Relaxed structures from a DFT study of SiH4 adsorbed on Si-terminated tetragonal WSi2(112) precovered with 4.8 CH3 per nm²

They can include metastable forms and reference structures, such as a clean host or a free molecule. Learned potentials proposed many of the starting structures, and made any amorphous part.

A slab (C6H22Si61W24), relaxed in rev-vdW-DF2 with the first 48 atoms held:
113
Lattice="12.8777 0 0 -3.2607 9.6582 0 0 0 27.5" pbc="T T F"
Si 3.079 3.092 6
Si 9.518 3.092 6
Si -0.154 6.311 6
Si 6.285 6.311 6
Si 3.051 9.531 6
Si 9.49 9.531 6
Si 5.51 2.3 6.67
Si 11.949 2.3 6.67
Si 2.276 5.519 6.67
Si 8.715 5.519 6.67
Si -0.957 8.739 6.67
Si 5.482 8.739 6.67
W 1.479 1.485 7.322
W 7.918 1.485 7.322
W 4.685 4.705 7.322
W 11.124 4.705 7.322
W 1.451 7.924 7.322
W 7.89 7.924 7.322
Si 3.887 0.671 7.973
Si 10.326 0.671 7.973
Si 0.654 3.89 7.973
Si 7.093 3.89 7.973
Si 3.86 7.109 7.973
Si 10.299 7.109 7.973
Si 3.085 3.098 8.643
Si 9.524 3.098 8.643
Si -0.148 6.317 8.643
Si 6.29 6.317 8.643
Si 3.057 9.537 8.643
Si 9.496 9.537 8.643
W 5.493 2.283 9.294
W 11.932 2.283 9.294
W 2.26 5.503 9.294
W 8.699 5.503 9.294
W -0.973 8.722 9.294
W 5.465 8.722 9.294
Si 1.462 1.468 9.946
Si 7.901 1.468 9.946
Si 4.668 4.688 9.946
Si 11.107 4.688 9.946
Si 1.435 7.907 9.946
Si 7.874 7.907 9.946
Si 3.893 0.676 10.616
Si 10.332 0.676 10.616
Si 0.66 3.896 10.616
Si 7.099 3.896 10.616
Si 3.866 7.115 10.616
Si 10.304 7.115 10.616
W 3.086 3.1 11.259
W 9.524 3.1 11.257
W -0.147 6.319 11.258
W 6.291 6.319 11.263
W 3.058 9.538 11.257
W 9.497 9.539 11.258
Si 5.508 2.303 11.889
Si 11.948 2.301 11.887
Si 2.277 5.52 11.889
Si 8.713 5.522 11.888
Si -0.958 8.74 11.887
Si 5.483 8.738 11.888
Si 1.454 1.463 12.794
Si 7.892 1.461 12.789
Si 4.661 4.683 12.802
Si 11.097 4.681 12.792
Si 1.426 7.901 12.788
Si 7.865 7.901 12.799
W 3.906 0.69 13.138
W 10.345 0.692 13.137
W 0.672 3.91 13.139
W 7.113 3.908 13.142
W 3.877 7.131 13.142
W 10.319 7.13 13.137
Si 3.044 3.06 13.872
Si 9.486 3.055 13.868
Si -0.19 6.28 13.869
Si 6.253 6.28 13.882
Si 3.013 9.498 13.867
Si 9.457 9.498 13.87
Si 5.563 2.333 14.511
Si 11.993 2.346 14.509
Si 8.79 5.54 14.505
Si 2.297 5.586 14.511
Si -0.911 8.784 14.508
Si 5.5 8.816 14.505
C 5.536 2.296 16.413
C 11.979 2.336 16.412
C 8.852 5.513 16.407
C 2.261 5.563 16.413
C -0.922 8.774 16.412
C 5.468 8.882 16.407
H 8.528 0.261 16.721
H 9.89 5.32 16.724
H 2.092 0.125 16.78
H 4.853 1.523 16.794
H 11.258 1.609 16.813
H 0.11 2.088 16.782
H 6.552 2.102 16.793
H 5.216 3.279 16.791
H 11.722 3.342 16.781
H 8.195 4.739 16.83
H 1.487 4.883 16.797
H 3.244 5.243 16.791
H 8.557 6.499 16.8
H 2.07 6.581 16.79
H -1.649 8.054 16.814
H 4.696 8.221 16.829
H 0.085 8.516 16.78
H 6.454 8.594 16.803
H 5.697 5.729 17.259
Si 5.854 5.877 18.735
H 6.879 6.918 19.023
H 6.286 4.574 19.316
H 4.548 6.281 19.33

A slab (C6H22Si61W24), relaxed in rev-vdW-DF2 with the first 48 atoms held:
113
Lattice="12.8777 0 0 -3.2607 9.6582 0 0 0 27.5" pbc="T T F"
Si 3.079 3.092 6
Si 9.518 3.092 6
Si -0.154 6.311 6
Si 6.285 6.311 6
Si 3.051 9.531 6
Si 9.49 9.531 6
Si 5.51 2.3 6.67
Si 11.949 2.3 6.67
Si 2.276 5.519 6.67
Si 8.715 5.519 6.67
Si -0.957 8.739 6.67
Si 5.482 8.739 6.67
W 1.479 1.485 7.322
W 7.918 1.485 7.322
W 4.685 4.705 7.322
W 11.124 4.705 7.322
W 1.451 7.924 7.322
W 7.89 7.924 7.322
Si 3.887 0.671 7.973
Si 10.326 0.671 7.973
Si 0.654 3.89 7.973
Si 7.093 3.89 7.973
Si 3.86 7.109 7.973
Si 10.299 7.109 7.973
Si 3.085 3.098 8.643
Si 9.524 3.098 8.643
Si -0.148 6.317 8.643
Si 6.29 6.317 8.643
Si 3.057 9.537 8.643
Si 9.496 9.537 8.643
W 5.493 2.283 9.294
W 11.932 2.283 9.294
W 2.26 5.503 9.294
W 8.699 5.503 9.294
W -0.973 8.722 9.294
W 5.465 8.722 9.294
Si 1.462 1.468 9.946
Si 7.901 1.468 9.946
Si 4.668 4.688 9.946
Si 11.107 4.688 9.946
Si 1.435 7.907 9.946
Si 7.874 7.907 9.946
Si 3.893 0.676 10.616
Si 10.332 0.676 10.616
Si 0.66 3.896 10.616
Si 7.099 3.896 10.616
Si 3.866 7.115 10.616
Si 10.304 7.115 10.616
W 3.085 3.1 11.257
W 9.525 3.1 11.258
W -0.147 6.32 11.259
W 6.291 6.319 11.257
W 3.058 9.538 11.263
W 9.497 9.539 11.258
Si 5.51 2.299 11.887
Si 11.947 2.301 11.887
Si 2.275 5.522 11.889
Si 8.715 5.521 11.887
Si -0.956 8.739 11.889
Si 5.48 8.741 11.888
Si 1.453 1.462 12.787
Si 7.893 1.463 12.8
Si 4.658 4.681 12.789
Si 11.098 4.682 12.793
Si 1.427 7.903 12.802
Si 7.864 7.9 12.792
W 3.904 0.693 13.142
W 10.346 0.691 13.137
W 0.672 3.909 13.138
W 7.112 3.912 13.136
W 3.88 7.128 13.142
W 10.316 7.13 13.139
Si 3.039 3.061 13.867
Si 9.483 3.06 13.87
Si -0.191 6.28 13.872
Si 6.252 6.275 13.868
Si 3.018 9.501 13.882
Si 9.454 9.5 13.869
Si 11.992 2.348 14.508
Si 5.52 2.386 14.504
Si 2.322 5.561 14.511
Si 8.758 5.568 14.508
Si -0.942 8.811 14.511
Si 5.551 8.764 14.506
C 11.982 2.336 16.412
C 5.49 2.458 16.406
C 2.299 5.523 16.413
C 8.744 5.556 16.412
C 5.612 8.734 16.408
C -0.977 8.78 16.413
H 5.304 3.499 16.716
H 6.647 8.529 16.725
H 2.121 0.142 16.797
H 8.588 0.064 16.803
H 11.255 1.615 16.814
H 4.71 1.809 16.831
H 0.111 2.079 16.779
H 6.473 2.158 16.802
H 11.734 3.345 16.781
H 1.595 4.77 16.796
H 8.025 4.827 16.813
H 3.311 5.3 16.789
H 9.753 5.311 16.781
H 2.011 6.516 16.793
H 8.484 6.561 16.782
H 4.946 7.966 16.829
H -1.768 8.118 16.794
H -0.002 8.431 16.787
H 2.452 8.971 17.252
Si 2.575 9.151 18.727
H 6.903 0.49 19.017
H 1.276 9.634 19.275
H 2.927 7.845 19.354

A slab (C6H22Si61W24), relaxed in rev-vdW-DF2 with the first 48 atoms held:
113
Lattice="12.8777 0 0 -3.2607 9.6582 0 0 0 27.5" pbc="T T F"
Si 3.079 3.092 6
Si 9.518 3.092 6
Si -0.154 6.311 6
Si 6.285 6.311 6
Si 3.051 9.531 6
Si 9.49 9.531 6
Si 5.51 2.3 6.67
Si 11.949 2.3 6.67
Si 2.276 5.519 6.67
Si 8.715 5.519 6.67
Si -0.957 8.739 6.67
Si 5.482 8.739 6.67
W 1.479 1.485 7.322
W 7.918 1.485 7.322
W 4.685 4.705 7.322
W 11.124 4.705 7.322
W 1.451 7.924 7.322
W 7.89 7.924 7.322
Si 3.887 0.671 7.973
Si 10.326 0.671 7.973
Si 0.654 3.89 7.973
Si 7.093 3.89 7.973
Si 3.86 7.109 7.973
Si 10.299 7.109 7.973
Si 3.085 3.098 8.643
Si 9.524 3.098 8.643
Si -0.148 6.317 8.643
Si 6.29 6.317 8.643
Si 3.057 9.537 8.643
Si 9.496 9.537 8.643
W 5.493 2.283 9.294
W 11.932 2.283 9.294
W 2.26 5.503 9.294
W 8.699 5.503 9.294
W -0.973 8.722 9.294
W 5.465 8.722 9.294
Si 1.462 1.468 9.946
Si 7.901 1.468 9.946
Si 4.668 4.688 9.946
Si 11.107 4.688 9.946
Si 1.435 7.907 9.946
Si 7.874 7.907 9.946
Si 3.893 0.676 10.616
Si 10.332 0.676 10.616
Si 0.66 3.896 10.616
Si 7.099 3.896 10.616
Si 3.866 7.115 10.616
Si 10.304 7.115 10.616
W -0.159 6.311 11.232
W 3.082 3.098 11.259
W 9.524 3.104 11.268
W 6.285 6.32 11.261
W 3.055 9.53 11.262
W 9.5 9.54 11.254
Si 5.505 2.315 11.888
Si 11.937 2.313 11.899
Si 2.287 5.477 11.87
Si 8.724 5.518 11.901
Si -0.963 8.708 11.907
Si 5.48 8.737 11.886
Si 1.407 7.973 12.646
Si 11.147 4.731 12.736
Si 1.454 1.461 12.776
Si 7.884 1.464 12.83
Si 4.643 4.677 12.835
Si 7.867 7.898 12.786
W 3.904 0.695 13.136
W 10.344 0.683 13.128
W 7.11 3.911 13.135
W 0.666 3.903 13.166
W 10.329 7.135 13.161
W 3.88 7.15 13.166
Si 9.45 9.495 13.847
Si 3.008 3.054 13.899
Si 9.491 3.079 13.865
Si 6.237 6.29 13.858
Si 2.992 9.519 13.871
Si 1.889 5.986 14.194
Si 12.031 2.256 14.526
Si 5.494 2.403 14.506
Si 8.642 5.678 14.534
Si -0.523 6.062 14.498
Si -0.934 8.812 14.508
Si 5.45 8.897 14.511
C -0.741 5.609 16.341
C 12.011 2.096 16.432
C 5.538 2.343 16.409
H -1.516 4.833 16.416
C 8.474 5.677 16.435
C 5.447 8.954 16.412
C -1.006 9.07 16.398
H 2.141 0.495 16.574
H 8.725 0.351 16.731
H 11.786 1.056 16.714
H 6.514 1.943 16.73
H 7.58 5.116 16.747
H 4.737 1.711 16.819
H 5.443 3.363 16.812
H 0.19 5.195 16.754
H 8.384 6.72 16.784
H 4.571 8.455 16.847
H 6.362 8.472 16.794
H 0.11 2.383 16.851
H 11.241 2.744 16.877
H 2.686 4.496 16.887
H 9.357 5.237 16.919
H -1.056 6.467 16.949
H -1.843 8.541 16.875
H -0.059 8.751 16.861
H 4.76 5.771 16.951
H 2.647 6.853 17.518
Si 3.428 5.583 17.592
H 3.611 5.201 19.024

A slab (C6H22Si61W24), relaxed in rev-vdW-DF2 with the first 48 atoms held:
113
Lattice="12.8777 0 0 -3.2607 9.6582 0 0 0 27.5" pbc="T T F"
Si 3.079 3.092 6
Si 9.518 3.092 6
Si -0.154 6.311 6
Si 6.285 6.311 6
Si 3.051 9.531 6
Si 9.49 9.531 6
Si 5.51 2.3 6.67
Si 11.949 2.3 6.67
Si 2.276 5.519 6.67
Si 8.715 5.519 6.67
Si -0.957 8.739 6.67
Si 5.482 8.739 6.67
W 1.479 1.485 7.322
W 7.918 1.485 7.322
W 4.685 4.705 7.322
W 11.124 4.705 7.322
W 1.451 7.924 7.322
W 7.89 7.924 7.322
Si 3.887 0.671 7.973
Si 10.326 0.671 7.973
Si 0.654 3.89 7.973
Si 7.093 3.89 7.973
Si 3.86 7.109 7.973
Si 10.299 7.109 7.973
Si 3.085 3.098 8.643
Si 9.524 3.098 8.643
Si -0.148 6.317 8.643
Si 6.29 6.317 8.643
Si 3.057 9.537 8.643
Si 9.496 9.537 8.643
W 5.493 2.283 9.294
W 11.932 2.283 9.294
W 2.26 5.503 9.294
W 8.699 5.503 9.294
W -0.973 8.722 9.294
W 5.465 8.722 9.294
Si 1.462 1.468 9.946
Si 7.901 1.468 9.946
Si 4.668 4.688 9.946
Si 11.107 4.688 9.946
Si 1.435 7.907 9.946
Si 7.874 7.907 9.946
Si 3.893 0.676 10.616
Si 10.332 0.676 10.616
Si 0.66 3.896 10.616
Si 7.099 3.896 10.616
Si 3.866 7.115 10.616
Si 10.304 7.115 10.616
W 3.086 3.1 11.259
W 9.524 3.1 11.258
W -0.147 6.319 11.258
W 6.291 6.319 11.263
W 3.058 9.538 11.257
W 9.497 9.539 11.258
Si 5.508 2.303 11.889
Si 11.948 2.301 11.887
Si 2.277 5.52 11.889
Si 8.713 5.521 11.888
Si -0.957 8.74 11.887
Si 5.483 8.738 11.888
Si 1.454 1.463 12.794
Si 7.892 1.461 12.789
Si 4.661 4.683 12.802
Si 11.097 4.681 12.791
Si 1.426 7.9 12.789
Si 7.866 7.901 12.799
W 3.906 0.69 13.138
W 10.345 0.692 13.137
W 0.672 3.91 13.139
W 7.113 3.908 13.142
W 3.877 7.131 13.142
W 10.319 7.13 13.137
Si 3.044 3.059 13.872
Si 9.486 3.055 13.869
Si -0.19 6.279 13.869
Si 6.253 6.28 13.881
Si 3.014 9.498 13.867
Si 9.457 9.498 13.87
Si 5.565 2.332 14.511
Si 11.994 2.346 14.509
Si 8.789 5.54 14.505
Si 2.3 5.583 14.511
Si -0.911 8.784 14.508
Si 5.504 8.811 14.506
C 5.536 2.294 16.413
C 11.981 2.337 16.412
C 8.848 5.516 16.407
C 2.265 5.561 16.413
C -0.921 8.774 16.412
C 5.473 8.868 16.408
H 8.527 0.244 16.728
H 9.886 5.328 16.727
H 2.09 0.124 16.78
H 4.856 1.517 16.793
H 11.261 1.609 16.814
H 0.112 2.09 16.781
H 6.553 2.107 16.795
H 5.21 3.276 16.79
H 11.723 3.343 16.78
H 8.193 4.74 16.829
H 1.5 4.872 16.798
H 3.253 5.253 16.79
H 8.548 6.502 16.798
H 2.062 6.577 16.789
H -1.647 8.052 16.815
H 4.707 8.2 16.827
H 0.086 8.519 16.78
H 6.462 8.584 16.802
H 5.697 5.712 17.29
Si 5.867 5.845 18.765
H 6.872 6.905 19.054
H 6.334 4.546 19.327
H 4.56 6.214 19.379
